r²SCAN with a full core hole run on melt-quenched amorphous InGaZnO4 (quench rate 270 K/ps), O atom (neighbours Ga at 1.87 Å (which has 4 O), Zn at 1.99 Å (4 O), Zn at 2.07 Å (4 O), Zn at 2.15 Å (6 O)), defect-free, quenched sample 4, 1 eV broadening, energy scale calibrated to ZnO's measured peak (remark: such values missed their lab check; a learned potential made the glass) finished: onset of the O K-edge absorption (where the cross-section reaches 0.25 Mb) = 532.41 eV, centroid of the O K-edge absorption (over 528 to 548 eV) = 538.40 eV, peak energy of the O K-edge absorption (1st of 2 peaks) = 535.3 eV, peak energy of the O K-edge absorption (2nd of 2 peaks) = 537.3 eV
transition-state theory on r²SCAN+rVV10 run on clean Mo(110), reaction iPrOH → C3H7O* + H* (by C-H scission; iPrOH = isopropanol), 1.12 nm² cell, gas at 10 Pa (remark: this method missed its lab check on sticking probabilities; assumes that the H is carried off; with estimated vibrations) finished: log10 of the net rate per site in s⁻¹, ignoring competing reactions (150 °C) = 4.5, log10 of the net rate per site in s⁻¹, ignoring competing reactions (250 °C) = 4.5, log10 of the net rate per site in s⁻¹, ignoring competing reactions (350 °C) = 4.4, log10 of the net rate per site in s⁻¹, ignoring competing reactions (450 °C) = 4.2
DFT (LDA) run on wurtzite GaN with La on 16.7% of the cation sites, (0001) film at +3% biaxial strain, one quasi-random Ga40La8N48 cell (remark: the same calculation in r2SCAN+rVV10 missed its lab check) finished: optical permittivity perpendicular to c = 6.90, optical permittivity along c = 6.79
DD-RSH-CAM run on ScAl7N8 [Cm], Ge on Al's site, an ordered alloy, on the 2a site with 4 N neighbours at a mean 1.91 Å (remark: a charge may not be stable; a further charge may be stable; this method missed its lab check) finished: lowest stable charge = -3 e
ωB97M(2)//PBE0-D3(BJ) run on gas-phase reaction Zn(NH2)2 → Zn(NH2) + NH2 (remark: not checked against measurements) finished: bond dissociation enthalpy at 298 K = 363.2 kJ/mol
DFT-HSE06 run on silicon, O–vacancy defect pair (O_{i}–V_{Si}), charge +1, spin 1/2, about C2v symmetry, nucleus: Si with 4 Si at 2.35 to 2.38 Å, 3.63 Å from the atom with the most spin, mean of 2 alike finished: net spin on the atom (in its Voronoi cell) = 0.014 electrons, net s spin on the atom (in its PAW sphere) = 0.002 electrons, net p spin on the atom (in its PAW sphere) = 0.003 electrons
LAK on r²SCAN geometries run on amorphous In-Ga oxide (In:Ga = 1:2), O atom (bonded to 1 In and 2 Ga at 1.85 to 2.18 Å), defect-free, quenched sample 1 (remark: such values missed their lab check; a learned potential made the glass) finished: quadrupole coupling C_Q of ¹⁷O = 4.55 MHz
harmonic transition-state theory on rev-vdW-DF2 run on SiClN(CH3)2(a) → SiN(CH3)2(a) + Cl(a) on the Si-terminated (110) face of Mo3Si (remark: this method missed its lab check on barriers) finished: log10 of the forward rate constant in s⁻¹ (200 °C) = 8.0, log10 of the forward rate constant in s⁻¹ (300 °C) = 9.1, log10 of the forward rate constant in s⁻¹ (400 °C) = 9.9, log10 of the backward rate constant in s⁻¹ (300 °C, per site at unit coverages) = 11.0
RPBE//rev-vdW-DF2 run on surface reaction SiH3CH3_ads → SiH2CH3_ads + H_ads on single-crystal Cu(111) finished: energy of the transition state relative to the gas-phase reactant = 0.46 eV
rev-vdW-DF2 run on SiCl2I2(a) → SiCl2I(a) + I(a) on the Si-terminated (111) face of TiSi2, Strukturbericht C54 (remark: this method missed its lab check) finished: activation barrier from the adsorbed reactant = 0.20 eV, energy of the transition state relative to the gas-phase reactant = -0.41 eV
DFT-r2SCAN run on HfO2 with the monoclinic P21/c crystal structure, clamped to the polar phase's (111) plane at -1% biaxial strain, in its own lowest orientation (remark: not checked against measurements; the monoclinic phase is strongly distorted) finished: mean static permittivity (at fixed strain) = 21.9, static permittivity normal to the film (at fixed strain, with its long axis at about 55° to the film's normal, its twofold axis at about 55° to the film's normal and the normal within its acute angle) = 20.0, mean optical permittivity = 4.53, lowest principal static permittivity (at fixed strain) = 14.8, middle principal static permittivity (at fixed strain) = 21.3, highest principal static permittivity (at fixed strain) = 29.6
r²SCAN on r²SCAN+rVV10 geometries run on tetragonal PbTiO3 with Mg replacing Ti at the 180° domain wall on (100), with a and b clamped to SrTiO3, charge -2, defect at (0.5, 0.5, 0.5) of the non-polar parent's cell, one defect per 65 Å² of wall, wall moving held flat (remark: not checked against measurements) finished: barrier for the same area of wall without the defect = 0.331 eV
DFT (LDA) run on polar orthorhombic Hf0.5Zr0.5O2 whose cation sites are 6.25% Gd and 3.12% Ge, with 1.56% of the O sites vacant to compensate, stress-free, one quasi-random Zr15Hf14Gd2GeO63 cell, uniform polarization reversal with oxygen crossing the cation planes, through Pbcm (remark: the same calculation in r2SCAN+rVV10 missed its lab check; real films switch at far lower fields) finished: intrinsic coercive field from the path's steepest slope (forward) = 20.1 MV/cm, intrinsic coercive field from the path's steepest slope (backward) = 18.6 MV/cm
r²SCAN-D4//ωB97X-D3(BJ) run on the gas-phase dissociation AlF3(SMe2) → AlF2(SMe2) + F (remark: not checked against measurements) finished: bond dissociation energy at 0 K = 6.88 eV
RPBE on r²SCAN geometries run on CuAl2 [I4/mcm], Ag on Al's site, rich limits set by the pure elements or spontaneous vacancies, ignoring other compounds (remark: not checked against measurements) finished: solution energy (Cu-rich, Ag from bulk Ag) = 0.37 eV, solution energy (Al-rich, Ag from bulk Ag) = 0.60 eV
transition-state theory on PBE0-D3(BJ) run on gas-phase reaction Hf(vinyl)(NMe2)3 → HfH(NMe2)3 + C2H2 (remark: not checked against measurements) finished: log10 of the high-pressure rate constant in s⁻¹ (200 °C) = -9.6, log10 of the high-pressure rate constant in s⁻¹ (300 °C) = -5.6, log10 of the high-pressure rate constant in s⁻¹ (400 °C) = -2.7
r²SCAN+rVV10 run on one Li atom on free-standing monolayer 1T-PtS2 with one S vacancy in the upper face, at the transition state for passing through finished: height above the sheet's mid-plane = -0.20 Å, Bader charge of Li = 0.83 e, Hirshfeld moment of Li = 0.02 μB, net spin moment = 1 μB, shortest Li-Pt distance = 2.20 Å, shortest Li-S distance = 2.29 Å
transition-state theory on r²SCAN+rVV10 run on stepped 4H-SiC(0001) surface with bilayer steps, H-terminated except at the reaction site, reaction SiH4(g) → SiH3* + H* (dissociative adsorption; SiH3 goes to the C atom and H to the Si atom) at an atom of a step's edge and a top atom bonded to it (bare C and bare Si), 2.62 nm² cell (remark: this method missed its lab check on barriers) finished: log10 of the rate of crossing the barrier in s⁻¹ (from the gas at 1 Torr, per free site, 1100 °C) = 3.2, log10 of the rate of crossing the barrier in s⁻¹ (from the gas at 1 Torr, per free site, 1350 °C) = 3.1, log10 of the rate of crossing the barrier in s⁻¹ (from the gas at 1 Torr, per free site, 1600 °C) = 3.1, log10 of the rate constant of crossing the barrier in s⁻¹ (from the adsorbed state, 1100 °C) = 10.8
r²SCAN on r²SCAN+rVV10 geometries run on hydroxyl-terminated α-Al2O3(0001) at a bridging OH coverage of 15.3 nm⁻², surface O atom (bonded to 2 Al, and to Hf of the adsorbate; level with the adsorbate-free surface's top heavy atom; one of 2 alike) beside the adsorbed product of the step O-H* + O-Hf(NEtMe)3* → (O)2Hf(NEtMe)2* + HNEtMe (earlier: Hf(NEtMe)4 binds at O-H and loses NEtMe as HNEtMe), coverage 0.73 per nm² (remark: the product may have lower forms) finished: Bader charge of O (ground state) = -1.44 e, Bader charge of O (with the core hole, counting its charge) = -0.85 e, range of the initial-state O 1s shifts over the like atoms (highest less lowest) = 0.17 eV
ωB97M-V/SMD//B3LYP-D4 with no outer waters run on aqueous conversion of [Cu(C5H5N)(H2O)4]²⁺ (square pyramidal, doublet, ligand bound by 1 ring N) to [Cu(C5H5N)(H2O)5]²⁺ (octahedral, doublet, ligand bound by 1 ring N), balanced by liquid water; ligand, in any protonation state: pyridine (remark: not checked against measurements) finished: standard Gibbs energy change at 25 °C = 0.7 kJ/mol
transition-state theory on r²SCAN+rVV10 run on otherwise H-covered Si(001)-2×1, with one Sb atom just under the site, reaction Cl* + H* → HCl(g) (recombinative desorption) at the two atoms of one dimer (Si-Cl and Si-H), 2.36 nm² cell (remark: this method missed its lab check on barriers) finished: log10 of the rate constant of crossing the barrier in s⁻¹ (400 °C) = -0.9, log10 of the rate constant of crossing the barrier in s⁻¹ (600 °C) = 2.4, log10 of the rate constant of crossing the barrier in s⁻¹ (800 °C) = 4.6, log10 of the rate constant of crossing the barrier in s⁻¹ (1000 °C) = 6.0
RPBE on rescaled r²SCAN geometries run on molybdenum disilicide [I4/mmm], unsupported 0.59-nm-thick nanosheet with (101) faces, made, 6 atomic layers, both faces Si-terminated and cut 0.99 Å above the next Mo layer, with 7.4 H atoms/nm² adsorbed in an ordered layer on the top face finished: density of states at the Fermi level (per atom of the conductor) = 0.401 states/(eV atom)
harmonic transition-state theory on rev-vdW-DF2 run on B-B bond scission in adsorbed B2 to give 2 B* on Ir(111) (remark: this method missed its lab check on barriers) finished: log10 of the forward rate constant in s⁻¹ (200 °C) = 5.4, log10 of the forward rate constant in s⁻¹ (300 °C) = 6.8, log10 of the forward rate constant in s⁻¹ (400 °C) = 7.7, log10 of the backward rate constant in s⁻¹ (300 °C, per site at unit coverages) = 5.5
optB86b-vdW on r²SCAN geometries run on vanadium aluminum carbide [P63/mmc], Cu diffusion by exchange with a vacancy, on Al's site, paired with a vacancy of Al (remark: the same calculation in r2SCAN missed its lab check) finished: activation energy of diffusion at a fixed vacancy concentration = 0.90 eV
DFT-r2SCAN run on amorphous Ga-Zn oxide (Ga:Zn = 5:1), O vacancy (charge +1) (remark: not checked against measurements; a learned potential made the glass; such forms are almost never the stable ones; some sites may ionize in a larger cell; some sites aren't minima in HSE06) finished: standard deviation of the whole ESR pattern from In, Ga and H hyperfine splittings (mean over 29 sites) = 96.5 mT, standard deviation of the whole ESR pattern from In, Ga and H hyperfine splittings (lowest of 29 sites) = 41.3 mT, standard deviation of the whole ESR pattern from In, Ga and H hyperfine splittings (highest of 29 sites) = 170.4 mT, scatter (1σ) of the standard deviation of the whole ESR pattern from In, Ga and H hyperfine splittings (over 29 sites) = 35.8 mT
r²SCAN-D4/SMD//B3LYP-D4 run on the aqueous cleavage of the Ge-H bond of Ge(SiH3)2(OH)-H (a cluster model of SiGe) by HF, 3 further explicit waters, etchant at 1 mol/L, associative path (remark: this method missed its lab check; ωB97M-V's barriers for Ge and SiGe are far above those from measured etch rates) finished: Gibbs energy barrier at 25 °C (largest rise from the reactants or any minimum reached first) = 104.7 kJ/mol, log10 of the Eyring rate per bond in s⁻¹ (25 °C, 1 mol/L of etchant) = -5.5
DFT-PBEsol run on Mo3Al [Pm-3n], Mo randomly substituted for Al, 6.2 per 100 lattice sites, or 25% of the Al sites finished: density of states at the Fermi level = 0.55 states/(eV atom)
RPBE//r²SCAN+rVV10 run on hydroxylated monoclinic-phase ZrO2 (-111), bridging OH site density 4.5 per nm², reaction O-H* + SiH2(NEt2)2 → O-SiH2(NEt2)* + HNEt2 (first ligand exchange), 1.33 nm² cell (remark: not checked against measurements; the by-product is still bonded) finished: reaction energy (from the separated reactants to the adsorbed products, before desorption) = 0.96 eV, desorption energy of the gaseous product = -0.48 eV
optB88-vdW//r²SCAN+rVV10 run on clean W(110), reaction Ru(EtCp)2 → C14H17Ru* + H* (by C-H scission; Ru(EtCp)2 = bis(ethylcyclopentadienyl)ruthenium) at a full inhibitor layer of 3-hexyne (bound by hexyne → C6H9* + ½ H2; 3.4 per nm²), 1.48 nm² cell (remark: not checked against measurements; an unconfirmed saddle) finished: transition-state energy (relative to the separated reactants) = 1.28 eV, activation barrier (from the adsorbed state) = 2.24 eV, shift of the transition-state energy by the inhibitor (inhibited less uninhibited surface, each at its best site) = 4.40 eV
transition-state theory on rev-vdW-DF2//r²SCAN+rVV10 run on pristine TiN(100), reaction WF6 → WF5* + F* at a full inhibitor layer of bis(dimethylamino)dimethylsilane (bound by SiMe2(NMe2)2 → SiC4H12N* + C2H6N*; 1.1 per nm²), 1.78 nm² cell, gas at 10 Pa (remark: not checked against measurements; with estimated vibrations) finished: Arrhenius activation energy of the reaction from the adsorbed state (400 °C) = 0.75 eV, log10 of the rate constant of the reaction from the adsorbed state in s⁻¹ (400 °C) = 7.7, log10 of the reverse rate constant in s⁻¹ (400 °C) = -0.5, log10 of the reaction probability per collision (400 °C) = 0.0
B3LYP-D4/C-PCM run on first transition state in the aqueous cleavage of the Si-N bond of Si(NH2)3-NHSiH3 (a cluster model of silicon nitride) by HO2⁻ (keeping its O-O bond), 3 further explicit waters, etchant at 1 mol/L, associative path; at this point: Si-O forms finished: Si-N distance (bond to the leaving group) = 1.730 Å, magnitude of the imaginary frequency = 127 cm-1, Si-O distance (forming bond) = 2.427 Å, angle between the forming bond and the bond to the leaving group = 78 degrees
scalar-relativistic LDA run on free pair of neutral calcium and yttrium atoms, lowest electronic state found, relative to the separate atoms (remark: not checked against measurements) finished: interaction energy (0.25 Å apart) = 8368.1 eV, interaction energy (0.3 Å apart) = 5503.1 eV, interaction energy (0.35 Å apart) = 3836.0 eV, interaction energy (0.4 Å apart) = 2663.7 eV, interaction energy (0.45 Å apart) = 1888.7 eV, interaction energy (0.5 Å apart) = 1384.2 eV